Computed values

With DFT (PBEsol), we obtain for Pb2ZnO3 [C2/m] a formation energy of -1.14 eV per atom. Calculations on ordered Hf0.2Zr0.8O2 [R-3m] with r2SCAN+D3(BJ)-ATM (remark: doubtful: it includes the strain energy of another functional's geometry) yield a formation energy of -3.74 eV per atom. Calculations on Zr2PbSrO6 [Pmm2] with DFT-LDA yield a formation energy of -3.19 eV per atom. Calculations on AlIn2N2P [Pm] with DFT (PBEsol) yield a formation energy of -0.20 eV per atom. With PET-OMat-S (machine-learned potential), we obtain for Zn2Cd2S3Se [P3m1] a formation energy of -0.67 eV per atom. Calculations on Al2Cs2Br3Cl3 [Fmm2] with DFT-LDA yield a formation energy of -1.69 eV per atom. Calculations on cubic CsPbF3 [Pm-3m] with DFT (PBE) yield a formation energy of -2.53 eV per atom. With DFT-LDA, we obtain for Tl2SbCl [P-6m2] a formation energy of -0.25 eV per atom. Calculations on MoCrN2 [P-3m1] with PET-OMat-S (machine-learned potential) yield a formation energy of -0.51 eV per atom. With DFT (PBE), we obtain for ordered Hf0.125Zr0.875N [C2/m] (remark: doubtful: it includes the strain energy of another functional's geometry) a formation energy of -1.81 eV per atom. Calculations on Sn4NbS8Se2 [P3m1] with WC (remark: doubtful: it includes the strain energy of another functional's geometry) yield a formation energy of -0.51 eV per atom. Calculations on cubic lead(II) zirconate [Pm-3m] with r2SCAN meta-GGA yield a formation energy of -2.71 eV per atom.